Relaxed structures from a DFT study of an adatom of Sn on free-standing monolayer InSe

They can include metastable forms and reference structures, such as a clean host or a free molecule. Learned potentials proposed many of the starting structures, and made any amorphous part.

A slab (In72Se72Sn, charge -1, net moment 1 μB), relaxed in rev-vdW-DF2:
145
Lattice="24.2958 0 0 -12.1479 21.0408 0 0 0 21" pbc="T T F"
Se 16.192 2.459 6.887
Se 12.216 16.33 6.926
Se 1.937 19.832 6.863
Se 8.073 2.341 7.043
Se 12.13 2.35 6.999
Se 10.103 5.856 7.027
Se 14.154 5.909 6.997
Se 18.224 5.875 7.046
Se 12.137 9.381 7.024
Se 16.205 9.381 7.037
Se 10.115 12.877 7.044
Se 14.184 12.866 7.043
Se -8.076 16.37 7.048
Se -4.041 16.367 7.047
Se 0.003 16.354 7.048
Se -2.05 19.878 7.037
Se 5.998 19.931 7.027
Se -0.026 2.337 7.091
Se 4.02 2.336 7.088
Se 20.202 2.317 7.089
Se -2.036 5.829 7.094
Se 2.005 5.833 7.092
Se 6.049 5.841 7.069
Se 0 9.342 7.089
Se 4.036 9.342 7.086
Se -4.036 9.361 7.065
Se 8.08 9.354 7.062
Se 6.056 12.847 7.072
Se -6.052 12.865 7.05
Se -2.006 12.86 7.072
Se 2.037 12.862 7.087
Se 7.982 16.412 7.142
Se -10.131 19.877 7.056
Se -6.084 19.881 7.063
Se 10.079 19.94 7.054
Se 4.096 16.397 7.161
In 10.174 17.531 8.113
In 16.011 0.113 8.213
In 14.177 3.542 8.24
In 8.097 0.009 8.344
In 10.117 3.509 8.307
In 18.173 3.523 8.331
In 8.086 7.005 8.34
In 12.13 7.034 8.305
In 16.188 7.035 8.313
In -6.065 10.529 8.343
In 10.116 10.525 8.326
In 14.171 10.524 8.324
In -8.08 14.029 8.33
In -4.034 14.037 8.348
In 8.081 14.03 8.317
In 12.157 14.042 8.309
In -10.118 17.528 8.309
In -6.055 17.541 8.342
In -2.016 17.543 8.329
In 2.002 17.594 8.309
In 0.024 21.034 8.269
In 1.995 3.498 8.386
In 6.061 3.501 8.356
In 22.216 3.479 8.37
In -0.019 7.002 8.383
In 4.03 7.001 8.373
In 20.235 7.023 8.359
In -2.022 10.526 8.368
In 2.017 10.52 8.376
In 6.061 10.509 8.368
In 0.009 14.038 8.366
In 4.052 14.032 8.383
In -8.107 21.035 8.362
In 12.133 21.032 8.353
In 6.016 17.732 8.462
In 8.012 21.027 8.464
In 10.277 17.476 10.881
In 16.425 0.123 11.001
In 14.162 3.546 11.049
In 12.284 0.002 11.085
In 10.125 3.498 11.114
In 8.093 6.99 11.149
In 12.139 7.016 11.111
In 16.176 7.049 11.122
In 10.144 10.469 11.136
In 14.174 10.526 11.133
In 8.143 13.8 11.121
In -8.069 14.027 11.138
In 12.17 14.027 11.127
In -10.091 17.522 11.129
In -1.988 17.554 11.137
In 2.064 17.598 11.122
In 8.151 0.006 11.151
In 19.353 0.051 11.204
In 22.183 3.418 11.177
In 1.988 3.485 11.197
In 6.068 3.494 11.166
In 18.158 3.588 11.156
In -4.054 7.026 11.167
In -0.032 6.982 11.192
In 4.029 6.989 11.183
In -6.06 10.53 11.153
In -2.016 10.535 11.176
In 2.015 10.51 11.186
In 6.062 10.483 11.181
In -4.022 14.044 11.158
In 4.069 14.012 11.184
In 0.03 14.055 11.175
In -6.037 17.542 11.151
In -12.09 21.024 11.173
In -8.073 21.032 11.173
In 6.058 17.662 11.319
Se 9.913 19.866 12.059
Se 8.231 16.288 12.227
Se 2.233 19.95 12.349
Se 8.113 2.342 12.438
Se 12.172 2.344 12.362
Se 16.125 2.414 12.4
Se 10.131 5.833 12.416
Se 14.155 5.864 12.393
Se 18.189 5.914 12.449
Se 8.112 9.331 12.442
Se 12.164 9.338 12.431
Se 16.194 9.378 12.431
Se -6.052 12.871 12.442
Se 14.186 12.87 12.419
Se -8.074 16.366 12.426
Se -4.011 16.385 12.442
Se 0.048 16.413 12.431
Se 12.152 16.377 12.418
Se -6.03 19.875 12.445
Se -1.927 19.902 12.395
Se -0.046 2.298 12.481
Se 4.04 2.325 12.463
Se 20.118 2.32 12.463
Se -2.064 5.79 12.451
Se 2.004 5.825 12.482
Se 6.071 5.832 12.456
Se -0.011 9.335 12.47
Se 4.039 9.331 12.475
Se -4.043 9.367 12.458
Se 6.09 12.828 12.489
Se 10.191 12.8 12.452
Se -2 12.881 12.457
Se 2.037 12.855 12.472
Se 4.037 16.356 12.459
Se -10.095 19.834 12.468
Se 6.565 19.4 13.325
Sn 8.885 18.312 14.137

A slab (In72Se72Sn, charge -2), relaxed in r2SCAN+rVV10:
145
Lattice="24.0428 0 0 -12.0214 20.8217 0 0 0 21" pbc="T T F"
Se 3.94 16.149 6.721
Se 8.051 16.157 6.696
Se 1.947 19.663 6.768
Se 7.983 2.315 6.91
Se 12.01 2.321 6.902
Se 16.039 2.342 6.886
Se 5.977 5.772 6.92
Se 9.998 5.786 6.89
Se 14.021 5.801 6.899
Se -4.003 9.219 6.946
Se -0.02 9.204 6.945
Se 3.985 9.23 6.91
Se 7.999 9.247 6.88
Se 16.042 9.244 6.917
Se 12.026 9.256 6.873
Se -5.993 12.712 6.915
Se -2.003 12.703 6.909
Se 1.99 12.683 6.89
Se 6.003 12.719 6.881
Se 10.045 12.708 6.859
Se 14.05 12.717 6.889
Se -8.001 16.196 6.922
Se -4.005 16.192 6.904
Se -0.009 16.189 6.891
Se 12.063 16.189 6.859
Se -10.05 19.667 6.934
Se -6.033 19.67 6.936
Se -2.026 19.676 6.902
Se -0.061 2.29 7.001
Se 3.961 2.304 6.966
Se -2.039 5.704 7.008
Se 18.031 5.744 6.98
Se 1.966 5.75 6.964
Se 19.968 2.174 7.135
Se 5.936 19.595 7.055
Se 9.868 19.723 7.147
In 10.015 10.41 8.14
In 3.991 13.94 8.118
In 8.029 13.941 8.082
In 12.031 13.886 8.143
In 9.968 17.289 8.078
In 2.058 17.382 8.085
In 0.039 20.799 8.149
In 8.011 0.002 8.192
In 15.913 0.001 8.239
In 5.986 3.461 8.202
In 10.011 3.467 8.167
In 14.052 3.459 8.162
In -0.046 6.896 8.245
In 3.975 6.928 8.204
In 7.996 6.941 8.167
In 12.014 6.944 8.156
In 16.028 6.923 8.206
In -6.002 10.397 8.199
In -2.008 10.399 8.206
In 1.985 10.397 8.192
In 5.996 10.419 8.155
In 14.027 10.403 8.164
In -8.001 13.873 8.178
In -3.991 13.88 8.183
In 0.012 13.882 8.163
In 5.994 17.157 8.199
In -5.996 17.348 8.194
In 14.018 17.348 8.187
In -1.989 17.358 8.168
In -8.05 20.802 8.222
In 1.939 3.439 8.255
In 17.987 3.421 8.317
In 21.948 3.383 8.329
In 20.015 6.906 8.254
In 11.973 20.786 8.26
In 7.771 20.716 8.699
In 10.039 17.23 10.849
In 12.141 0.002 10.939
In 10.007 3.474 10.948
In 14.003 3.539 10.944
In 11.994 6.981 10.937
In 6 10.435 10.936
In 10.008 10.426 10.921
In 14.024 10.416 10.95
In 0.051 13.917 10.945
In 8.02 13.928 10.877
In 12.038 13.878 10.932
In 4.048 14.013 10.905
In -1.941 17.375 10.95
In 2.148 17.438 10.887
In 8.061 0.005 10.975
In 16.208 0.18 11.042
In 1.944 3.446 11.041
In 5.993 3.466 10.986
In -0.043 6.911 11.028
In 3.98 6.941 10.988
In 20.028 6.929 11.039
In 7.994 6.95 10.951
In 16.02 6.951 10.991
In -5.995 10.413 10.984
In -1.989 10.427 10.991
In 2.007 10.437 10.975
In -7.989 13.877 10.962
In -3.969 13.895 10.969
In -9.991 17.344 10.975
In -5.964 17.351 10.977
In 6.216 17.635 11.004
In -11.939 20.802 11.041
In -7.997 20.804 11.009
In 21.898 3.338 11.115
In 18.009 3.458 11.117
In 6.896 20.419 11.471
Se 9.907 19.635 11.928
Se 8.01 2.323 12.248
Se 12.005 2.329 12.202
Se 6.001 5.79 12.246
Se 10 5.799 12.216
Se 13.966 5.862 12.241
Se 4.014 9.267 12.24
Se 8.006 9.271 12.209
Se 12.001 9.288 12.219
Se 16.022 9.288 12.246
Se -5.98 12.739 12.242
Se 10.018 12.729 12.178
Se 14.039 12.728 12.223
Se -1.958 12.758 12.24
Se 2.057 12.766 12.205
Se 6.024 12.763 12.162
Se -7.973 16.186 12.239
Se -3.948 16.208 12.24
Se 12.057 16.174 12.226
Se 0.105 16.251 12.165
Se 4.127 16.294 12.179
Se -1.938 19.687 12.218
Se 2.121 19.711 12.222
Se -0.02 2.273 12.35
Se 4.001 2.305 12.273
Se -2.025 5.749 12.308
Se 1.995 5.781 12.288
Se 18.002 5.85 12.314
Se -3.991 9.282 12.274
Se 0.011 9.262 12.261
Se 8.125 16.139 12.305
Se -9.955 19.618 12.325
Se -5.964 19.663 12.256
Se 19.923 2.235 12.381
Se 15.892 2.496 12.366
Se 6.961 19.693 14.115
Sn 9.124 18.488 14.304

A slab (In72Se72Sn, charge -2), relaxed in rev-vdW-DF2:
145
Lattice="24.2958 0 0 -12.1479 21.0408 0 0 0 21" pbc="T T F"
Se -0.008 2.572 6.662
Se -9.969 19.758 6.714
Se 4.062 2.368 6.925
Se -5.995 19.854 6.948
Se 8.124 2.342 7.012
Se 20.254 2.328 6.993
Se -2.04 5.883 7.022
Se 2.058 5.918 6.997
Se 6.095 5.877 7.014
Se 0.008 9.383 7.042
Se -6.071 12.838 7.05
Se -8.066 16.311 6.981
Se -4.023 16.347 7.029
Se -1.984 19.865 7.036
Se 10.231 19.909 6.991
Se 12.17 2.333 7.058
Se 16.218 2.313 7.08
Se 14.18 5.839 7.073
Se 18.217 5.826 7.067
Se 10.138 5.857 7.053
Se 16.191 9.341 7.083
Se -4.056 9.359 7.05
Se 4.078 9.41 7.056
Se 8.108 9.381 7.079
Se 12.143 9.365 7.085
Se -2.013 12.859 7.061
Se 2.049 12.881 7.088
Se 6.118 12.926 7.138
Se 10.101 12.892 7.112
Se 14.156 12.856 7.069
Se 0.027 16.363 7.073
Se 4.102 16.384 7.147
Se 12.071 16.381 7.072
Se 6.099 19.831 7.087
Se 2.057 19.864 7.092
Se 8.21 16.487 7.281
In 0.255 0.195 8.124
In -8.124 21.003 8.114
In -1.965 3.466 8.21
In 1.953 3.492 8.162
In -10.13 17.553 8.179
In 6.062 3.51 8.258
In 10.136 3.507 8.324
In 18.284 3.461 8.344
In 0.002 7.019 8.295
In 4.067 7.05 8.309
In 8.106 7.029 8.334
In 20.246 7.011 8.334
In -2.026 10.516 8.341
In 2.032 10.533 8.35
In -4.053 14.02 8.333
In 16.195 14.024 8.33
In -6.081 17.531 8.264
In -2.014 17.53 8.33
In -4.032 21.032 8.291
In 0.028 21.031 8.349
In 14.204 3.489 8.353
In 12.16 7.02 8.356
In 16.213 6.996 8.366
In -6.072 10.515 8.354
In 14.173 10.535 8.368
In 6.093 10.571 8.374
In 10.126 10.561 8.379
In 0.008 14.029 8.362
In 4.066 14.052 8.413
In 12.144 14.085 8.37
In 2.052 17.531 8.387
In 4.123 21.008 8.382
In 8.223 21.008 8.367
In 8.137 14.131 8.456
In 6.125 17.57 8.499
In 10.266 17.784 8.679
In 4.046 0.034 10.924
In 11.541 21.015 10.904
In 1.973 3.449 10.985
In 14.038 17.458 11.002
In 22.268 3.408 11.053
In 6.07 3.513 11.064
In 10.129 3.502 11.13
In -0.011 6.974 11.1
In 4.043 7.013 11.112
In 8.099 7.019 11.14
In 20.24 6.979 11.137
In -2.04 10.497 11.148
In -4.077 14.022 11.139
In 16.165 14.034 11.138
In -6.134 17.539 11.071
In -2.06 17.528 11.136
In -4.074 21.032 11.097
In 18.315 3.369 11.153
In 14.201 3.484 11.158
In 12.16 7.013 11.161
In 16.227 6.968 11.173
In 2.008 10.501 11.157
In 6.067 10.534 11.179
In 10.12 10.547 11.184
In 14.169 10.535 11.174
In 18.215 10.509 11.16
In -0.02 14.016 11.168
In 4.033 14.02 11.219
In 12.092 14.112 11.177
In 1.997 17.522 11.193
In 8.349 20.614 11.204
In -0.013 21.028 11.153
In 4.082 20.992 11.191
In 8.101 14.095 11.263
In 6.047 17.531 11.319
In 9.886 18.131 11.647
Se -10.272 19.955 11.996
Se 4.028 2.323 12.286
Se 2.029 5.794 12.339
Se -6.14 19.889 12.336
Se 20.339 2.127 12.354
Se 0.031 2.341 12.394
Se 8.078 2.336 12.381
Se 12.143 2.335 12.432
Se 16.215 2.321 12.445
Se -2.028 5.772 12.361
Se 6.069 5.827 12.397
Se 10.121 5.836 12.428
Se 18.251 5.762 12.426
Se -4.058 9.325 12.44
Se -0.019 9.308 12.422
Se 4.036 9.332 12.44
Se 16.198 9.327 12.445
Se -2.058 12.842 12.434
Se -6.098 12.859 12.433
Se 14.149 12.88 12.439
Se -8.169 16.405 12.359
Se -4.112 16.376 12.397
Se 12.065 16.441 12.422
Se -2.067 19.87 12.42
Se 14.175 5.828 12.45
Se 8.095 9.339 12.453
Se 12.148 9.345 12.457
Se 1.983 12.825 12.467
Se 6.056 12.839 12.499
Se 10.13 12.854 12.501
Se 3.963 16.333 12.529
Se -0.06 16.354 12.453
Se 1.985 19.869 12.46
Se 6.02 19.872 12.565
Se 8.006 16.333 12.657
Se 10.716 19.469 14.098
Sn -11.531 20.886 14.338
